Computed values

Q: What does r²SCAN give for an O atom (bonded to 3 In and 1 Ga; 2.99 Å from the defect) at interstitial H (charge -1; as a hydroxyl; nearest metals Zn at 2.6 Å, In at 2.7 Å, Ga at 2.8 Å, In at 2.9 Å and In at 2.9 Å) in amorphous In-Ga-Zn oxide (In:Ga:Zn = 5:1:6) (remark: not checked against measurements; a learned potential made the glass; it may ionize in a larger cell; metals trap two of the electrons, and in HSE06 such forms are almost never as stable as charge +1; without the cell's charged background, about 0.2 eV higher per unit of positive charge; with the core hole its sign may differ)?
A: The ΔEB(O 1s, initial state) with respect to the pristine-film O average is 0.42 eV and the change in the atom's initial-state O 1s binding energy on introducing the defect is 0.07 eV.

Q: What does r²SCAN give for an O atom (bonded to 1 In, 1 Ga and 2 Zn; 3.24 Å from the defect) at an O vacancy (charge +2; the missing O was bonded to 1 In and 3 Zn; nearest metals Zn at 1.8 Å, Zn at 2.0 Å, Zn at 2.2 Å, In at 2.4 Å and Ga at 3.5 Å) in amorphous In-Ga-Zn-O (In:Ga:Zn = 1:1:4) (remark: not checked against measurements; a learned potential made the glass; without the cell's charged background, about 0.2 eV higher per unit of positive charge; with the core hole its sign may differ)?
A: The ΔEB(O 1s, initial state) with respect to the pristine-film O average is 0.68 eV and the change in the atom's initial-state O 1s binding energy on introducing the defect is 0.18 eV.

Task: estimate the r²SCAN result for an O atom (bonded to 1 In, 1 Ga and 1 Zn; 3.31 Å from the defect) at an O vacancy with one H 2.1 Å away (charge -1; as H on metal; the missing O was bonded to 2 In, 1 Ga and 1 Zn; the metals nearest to the vacant site are In at 1.3 Å, In at 2.1 Å, Ga at 2.3 Å, Zn at 2.7 Å and Ga at 3.4 Å) in amorphous InGaZnO4 (cooled at 3 K/ps) (remark: not checked against measurements; a learned potential made the glass; metals trap two of the electrons, and in HSE06 such forms are almost never as stable as charge +1; without the cell's charged background, about 0.2 eV higher per unit of positive charge; with the core hole its sign may differ).
Answer: ΔEB(O 1s, initial state) with respect to the pristine-film O average 0.09 eV and change in the atom's initial-state O 1s binding energy on introducing the defect 0.13 eV

Task: estimate the r²SCAN result for an O atom (bonded to 4 In; 3.00 Å from the defect) at an O vacancy (charge +2; the missing O was bonded to 4 In; nearest metals In at 2.2 Å, In at 2.4 Å, In at 2.5 Å, In at 2.8 Å and Zn at 3.3 Å) in amorphous In-Ga-Zn-O (In:Ga:Zn = 3:1:1) (remark: not checked against measurements; a learned potential made the glass; includes a lasting rearrangement of the glass; without the cell's charged background, about 0.2 eV higher per unit of positive charge; with the core hole its sign may differ).
Answer: ΔEB(O 1s, initial state) with respect to the pristine-film O average -0.04 eV and change in the atom's initial-state O 1s binding energy on introducing the defect -0.07 eV

Q: What does r²SCAN give for an O atom (bonded to 1 In and 3 Zn; 3.83 Å from the defect) at interstitial H (charge +1; as a hydroxyl; nearest metals Zn at 2.4 Å, Zn at 2.4 Å, Zn at 2.5 Å, Zn at 2.6 Å and Zn at 2.7 Å) in amorphous In-Zn oxide (In:Zn = 1:5) (remark: not checked against measurements; a learned potential made the glass; includes a lasting rearrangement of the glass; without the cell's charged background, about 0.2 eV higher per unit of positive charge; with the core hole its sign may differ)?
A: The ΔEB(O 1s, initial state) with respect to the pristine-film O average is 0.05 eV and the change in the atom's initial-state O 1s binding energy on introducing the defect is -0.09 eV.

Q: What does r²SCAN give for an O atom (bonded to 3 Ga; 2.38 Å from the defect) at interstitial H (charge +1; as a hydroxyl; nearest metals Ga at 2.4 Å, Ga at 2.4 Å, Ga at 2.5 Å, Ga at 2.9 Å and Zn at 3.1 Å) in amorphous Ga-Zn-O with Ga:Zn = 5:1 (remark: not checked against measurements; a learned potential made the glass; without the cell's charged background, about 0.2 eV higher per unit of positive charge; with the core hole its sign may differ)?
A: The ΔEB(O 1s, initial state) with respect to the pristine-film O average is 0.50 eV and the change in the atom's initial-state O 1s binding energy on introducing the defect is 0.20 eV.

Task: estimate the r²SCAN result for an O atom (bonded to 2 Ga and 1 Zn; 3.18 Å from the defect) at an O vacancy (charge +2; the missing O was bonded to 2 Ga and 1 Zn; nearest metals Ga at 2.3 Å, Zn at 2.3 Å, Ga at 2.4 Å, Ga at 3.1 Å and Ga at 3.4 Å) in amorphous Ga-Zn-O with Ga:Zn = 2:1 (remark: not checked against measurements; a learned potential made the glass; without the cell's charged background, about 0.2 eV higher per unit of positive charge; with the core hole its sign may differ).
Answer: ΔEB(O 1s, initial state) with respect to the pristine-film O average 0.14 eV and change in the atom's initial-state O 1s binding energy on introducing the defect 0.07 eV

Q: What does r²SCAN give for an O atom (bonded to 3 In and 1 Ga; 3.62 Å from the defect) at interstitial H (charge +1; as a hydroxyl; nearest metals In at 2.7 Å, In at 2.7 Å, In at 2.8 Å, Ga at 3.0 Å and Ga at 3.4 Å) in amorphous In-Ga-O with In:Ga = 1:1 (remark: not checked against measurements; a learned potential made the glass; without the cell's charged background, about 0.2 eV higher per unit of positive charge; with the core hole its sign may differ)?
A: The ΔEB(O 1s, initial state) with respect to the pristine-film O average is 0.81 eV and the change in the atom's initial-state O 1s binding energy on introducing the defect is 0.17 eV.

Task: estimate the r²SCAN result for an O atom (bonded to 4 Zn; 3.69 Å from the defect) at an O vacancy (charge +2; the missing O was bonded to 1 Ga and 2 Zn; nearest metals Zn at 1.8 Å, Ga at 2.4 Å, Zn at 2.5 Å, Zn at 2.7 Å and Ga at 2.8 Å) in amorphous In-Ga-Zn oxide (In:Ga:Zn = 1:3:6) (remark: not checked against measurements; a learned potential made the glass; includes a lasting rearrangement of the glass; without the cell's charged background, about 0.2 eV higher per unit of positive charge; with the core hole its sign may differ).
Answer: ΔEB(O 1s, initial state) with respect to the pristine-film O average 0.31 eV and change in the atom's initial-state O 1s binding energy on introducing the defect -0.20 eV

Task: estimate the r²SCAN result for an O atom (bonded to 3 Ga; 2.97 Å from the defect) at interstitial H (charge +1; as a hydroxyl; nearest metals Zn at 2.2 Å, Zn at 2.6 Å, Ga at 2.7 Å, Ga at 2.8 Å and In at 2.9 Å) in amorphous In-Ga-Zn-O (In:Ga:Zn = 1:2:1) (remark: not checked against measurements; a learned potential made the glass; without the cell's charged background, about 0.2 eV higher per unit of positive charge; with the core hole its sign may differ).
Answer: ΔEB(O 1s, initial state) with respect to the pristine-film O average 0.03 eV and change in the atom's initial-state O 1s binding energy on introducing the defect -0.06 eV

Q: What does r²SCAN give for an O atom (bonded to 5 Zn; to 4 Zn without the defect; 3.17 Å from the defect) at interstitial H (charge -1; as H on metal; nearest metals Zn at 1.6 Å, Zn at 2.4 Å, Zn at 2.4 Å, Zn at 2.7 Å and Zn at 3.2 Å) in amorphous In-Zn-O with In:Zn = 1:3 (remark: not checked against measurements; a learned potential made the glass; usually not the lowest form at this charge; includes a lasting rearrangement of the glass; without the cell's charged background, about 0.2 eV higher per unit of positive charge; with the core hole its sign may differ)?
A: The ΔEB(O 1s, initial state) with respect to the pristine-film O average is 0.17 eV and the change in the atom's initial-state O 1s binding energy on introducing the defect is 0.09 eV.

Task: estimate the r²SCAN result for an O atom (bonded to 2 In and 2 Zn; 3.96 Å from the defect) at an O vacancy (charge +2; the missing O was bonded to 1 Ga and 2 Zn; nearest metals Zn at 2.4 Å, Zn at 2.5 Å, Ga at 3.0 Å, Zn at 3.1 Å and Ga at 3.3 Å) in amorphous In-Ga-Zn-O (In:Ga:Zn = 1:1:2) (remark: not checked against measurements; a learned potential made the glass; without the cell's charged background, about 0.2 eV higher per unit of positive charge; with the core hole its sign may differ).
Answer: ΔEB(O 1s, initial state) with respect to the pristine-film O average -0.25 eV and change in the atom's initial-state O 1s binding energy on introducing the defect -0.10 eV

Task: estimate the r²SCAN result for an O atom (bonded to 3 Ga; 2.61 Å from the defect) at an O vacancy with one H 2.0 Å away (charge -1; as H on metal; the missing O was bonded to 1 In and 2 Ga; the metals nearest to the vacant site are In at 1.5 Å, Ga at 2.0 Å, Ga at 2.6 Å, Zn at 3.3 Å and Ga at 3.4 Å) in amorphous In-Ga-Zn-O (In:Ga:Zn = 2:3:1) (remark: not checked against measurements; a learned potential made the glass; it may ionize in a larger cell; metals trap two of the electrons, and in HSE06 such forms are almost never as stable as charge +1; without the cell's charged background, about 0.2 eV higher per unit of positive charge; with the core hole its sign may differ).
Answer: ΔEB(O 1s, initial state) with respect to the pristine-film O average -0.63 eV and change in the atom's initial-state O 1s binding energy on introducing the defect 0.09 eV

Q: What does r²SCAN give for an O atom (bonded to 3 Ga; 2.56 Å from the defect) at an O vacancy holding two H (charge 0; as two H on metals; the missing O was bonded to 2 Ga and 1 Zn; nearest metals Ga at 1.8 Å, Ga at 2.4 Å, Zn at 2.6 Å, Ga at 3.0 Å and Ga at 3.6 Å) in amorphous In-Ga-Zn-O (In:Ga:Zn = 1:4:1) (remark: not checked against measurements; a learned potential made the glass; includes a lasting rearrangement of the glass; with the core hole its sign may differ)?
A: The ΔEB(O 1s, initial state) with respect to the pristine-film O average is 0.48 eV and the change in the atom's initial-state O 1s binding energy on introducing the defect is 0.60 eV.

Task: estimate the r²SCAN result for an O atom (bonded to 2 In and 1 Ga; 3.35 Å from the defect) at an O vacancy with one H 2.6 Å away (charge -1; as H on metal; the missing O was bonded to 3 In and 1 Ga; the metals nearest to the vacant site are In at 1.7 Å, Ga at 2.2 Å, In at 2.2 Å, Ga at 2.5 Å and Ga at 3.5 Å) in amorphous In-Ga-O with In:Ga = 2:1 (remark: not checked against measurements; a learned potential made the glass; metals trap two of the electrons, and in HSE06 such forms are almost never as stable as charge +1; without the cell's charged background, about 0.2 eV higher per unit of positive charge; with the core hole its sign may differ).
Answer: ΔEB(O 1s, initial state) with respect to the pristine-film O average -0.07 eV and change in the atom's initial-state O 1s binding energy on introducing the defect 0.32 eV

Task: estimate the r²SCAN result for an O atom (neighbours Ga at 1.86 Å (which has 4 O), Ga at 1.98 Å (5 O), Zn at 2.01 Å (4 O), Zn at 2.18 Å (5 O); 3.94 Å from the defect) at interstitial H (charge -1; as H on metal; nearest metals Zn at 1.6 Å, Zn at 1.7 Å, Ga at 3.2 Å, Ga at 3.2 Å and Ga at 3.5 Å) in amorphous Ga-Zn-O with Ga:Zn = 1:1 (remark: not checked against measurements; a learned potential made the glass; usually not the lowest form at this charge; includes a lasting rearrangement of the glass; without the cell's charged background, about 0.2 eV higher per unit of positive charge; with the core hole its sign may differ).
Answer: ΔEB(O 1s, initial state) with respect to the pristine-film O average 0.01 eV and change in the atom's initial-state O 1s binding energy on introducing the defect -0.35 eV

Q: What does r²SCAN give for an O atom (neighbours Ga at 1.83 Å (which has 4 O), Ga at 1.84 Å (4 O), In at 2.18 Å (2 O); 3.45 Å from the defect) at an O vacancy holding one H (charge -1; as H on metal; the missing O was bonded to 2 In and 1 Ga; nearest metals Ga at 1.6 Å, In at 2.4 Å, In at 2.5 Å, Ga at 3.2 Å and Ga at 3.4 Å) in amorphous In-Ga-O with In:Ga = 1:2 (remark: not checked against measurements; a learned potential made the glass; metals trap two of the electrons, and in HSE06 such forms are almost never as stable as charge +1; includes a lasting rearrangement of the glass; without the cell's charged background, about 0.2 eV higher per unit of positive charge; with the core hole its sign may differ)?
A: The ΔEB(O 1s, initial state) with respect to the pristine-film O average is 0.34 eV and the change in the atom's initial-state O 1s binding energy on introducing the defect is 1.31 eV.

Q: What does r²SCAN give for an O atom (bonded to 1 Ga and 3 Zn; 2.94 Å from the defect) at interstitial H (charge -1; as a hydroxyl; nearest metals Zn at 2.5 Å, Zn at 2.6 Å, Zn at 2.7 Å, Zn at 2.8 Å and Zn at 2.9 Å) in amorphous Ga-Zn-O with Ga:Zn = 1:5 (remark: not checked against measurements; a learned potential made the glass; metals trap two of the electrons, and in HSE06 such forms are almost never as stable as charge +1; includes a lasting rearrangement of the glass; without the cell's charged background, about 0.2 eV higher per unit of positive charge; with the core hole its sign may differ)?
A: The ΔEB(O 1s, initial state) with respect to the pristine-film O average is 0.16 eV and the change in the atom's initial-state O 1s binding energy on introducing the defect is 0.33 eV.

Q: What does r²SCAN give for an O atom (bonded to 3 In and 1 Zn; 2.88 Å from the defect) at interstitial H (charge -1; as H on metal; nearest metals Zn at 1.7 Å, In at 2.0 Å, Zn at 2.5 Å, Zn at 3.2 Å and In at 3.3 Å) in amorphous In-Zn-O with In:Zn = 5:1 (remark: not checked against measurements; a learned potential made the glass; usually not the lowest form at this charge; without the cell's charged background, about 0.2 eV higher per unit of positive charge; with the core hole its sign may differ)?
A: The ΔEB(O 1s, initial state) with respect to the pristine-film O average is -0.09 eV and the change in the atom's initial-state O 1s binding energy on introducing the defect is -0.12 eV.

Task: estimate the r²SCAN result for an O atom (bonded to 1 Ga and 3 Zn; to 1 Ga and 2 Zn without the defect; 3.58 Å from the defect) at an O vacancy holding one H (charge -1; as H on metal; the missing O was bonded to 2 Ga and 1 Zn; nearest metals Zn at 1.8 Å, Ga at 1.9 Å, Ga at 2.1 Å, Zn at 2.7 Å and Ga at 3.4 Å) in amorphous Ga-Zn-O with Ga:Zn = 1:2 (remark: not checked against measurements; a learned potential made the glass; metals trap two of the electrons, and in HSE06 such forms are almost never as stable as charge +1; without the cell's charged background, about 0.2 eV higher per unit of positive charge; with the core hole its sign may differ).
Answer: ΔEB(O 1s, initial state) with respect to the pristine-film O average 0.16 eV and change in the atom's initial-state O 1s binding energy on introducing the defect 0.19 eV

Q: What does r²SCAN give for an O atom (neighbours Ga at 1.83 Å (which has 5 O), Ga at 2.00 Å (5 O), In at 2.08 Å (6 O); 2.41 Å from the defect) at interstitial H (charge -1; as H on metal; nearest metals Ga at 1.5 Å, Ga at 2.7 Å, Ga at 2.8 Å, Ga at 2.9 Å and Ga at 3.1 Å) in amorphous In-Ga-O with In:Ga = 1:5 (remark: not checked against measurements; a learned potential made the glass; usually not the lowest form at this charge; without the cell's charged background, about 0.2 eV higher per unit of positive charge; with the core hole its sign may differ)?
A: The ΔEB(O 1s, initial state) with respect to the pristine-film O average is -0.08 eV and the change in the atom's initial-state O 1s binding energy on introducing the defect is -0.46 eV.

Q: What does r²SCAN give for an O atom (of a hydroxyl; neighbours In at 2.10 Å (which has 6 O), Zn at 2.11 Å (4 O), Zn at 2.43 Å (5 O); H at 0.968 Å; 0.97 Å from the defect) at interstitial H (charge +1; as a hydroxyl; nearest metals Zn at 2.5 Å, In at 2.6 Å, Zn at 2.6 Å, Zn at 2.6 Å and In at 3.0 Å) in amorphous In-Zn-O with In:Zn = 1:2 (remark: not checked against measurements; a learned potential made the glass; includes a lasting rearrangement of the glass; without the cell's charged background, about 0.2 eV higher per unit of positive charge; with the core hole its sign may differ)?
A: The ΔEB(O 1s, initial state) with respect to the pristine-film O average is 0.55 eV and the change in the atom's initial-state O 1s binding energy on introducing the defect is 0.88 eV.

Task: estimate the r²SCAN result for an O atom (bonded to 1 In, 1 Ga and 1 Zn; 2.57 Å from the defect) at interstitial H (charge -1; as a hydroxyl; nearest metals Ga at 2.4 Å, In at 2.5 Å, In at 2.8 Å, In at 3.0 Å and In at 3.6 Å) in amorphous In-Ga-Zn-O (In:Ga:Zn = 3:2:1) (remark: not checked against measurements; a learned potential made the glass; it may ionize in a larger cell; metals trap two of the electrons, and in HSE06 such forms are almost never as stable as charge +1; without the cell's charged background, about 0.2 eV higher per unit of positive charge; with the core hole its sign may differ).
Answer: ΔEB(O 1s, initial state) with respect to the pristine-film O average -0.28 eV and change in the atom's initial-state O 1s binding energy on introducing the defect -0.28 eV

Q: What does r²SCAN give for an O atom (bonded to 4 In; 2.86 Å from the defect) at interstitial H (charge +1; as a hydroxyl; nearest metals Zn at 2.2 Å, In at 2.6 Å, In at 2.7 Å, In at 2.7 Å and In at 2.9 Å) in amorphous In-Zn-O with In:Zn = 1:1 (remark: not checked against measurements; a learned potential made the glass; without the cell's charged background, about 0.2 eV higher per unit of positive charge; with the core hole its sign may differ)?
A: The ΔEB(O 1s, initial state) with respect to the pristine-film O average is 0.34 eV and the change in the atom's initial-state O 1s binding energy on introducing the defect is -0.17 eV.